Calculated properties

Au2InSb (P21/m) was studied in GGA-PBE, where its mean distance from the Au site to its 7 nearest neighbours equals 2.920 Å.